We ran transition-state theory on r2SCAN+rVV10 (no better than guessing on published processes) on the initial uptake of bis(cyclopentadienyl)ruthenium with no inhibitor on dimerized Si(100) (2×1) with one Si-Cl bond on every dimer atom vs. a-SiO<sub>2</sub> with [OH] = 4.1 nm⁻² (precursor supplied at 10 Pa) (remark: this method missed its lab check on sticking probabilities; first steps on ideal surfaces, not a film's selectivity; one patch of a glass that a learned potential made; the limits are for a further step that takes 1 s or no time; the slab has a lower form; this approach missed its lab check on selectivity; uptake on Cl-terminated Si may be too high) and found that its lower limit on log10 of the uptake rate on Cl-terminated Si normalized to that on SiO<sub>2</sub> at 150 °C is -35.1, its lower limit on log10 of the uptake rate on Cl-terminated Si normalized to that on SiO<sub>2</sub> at 250 °C is -29.4, its lower limit on log10 of the uptake rate on Cl-terminated Si normalized to that on SiO<sub>2</sub> at 350 °C is -25.7, its upper bound on log10 of the ratio of the uptake rate on Cl-terminated Si to that on SiO<sub>2</sub> at 150 °C is -26.0, its upper bound on log10 of the ratio of the uptake rate on Cl-terminated Si to that on SiO<sub>2</sub> at 250 °C is -22.0 and its upper bound on log10 of the ratio of the uptake rate on Cl-terminated Si to that on SiO<sub>2</sub> at 350 °C is -19.3.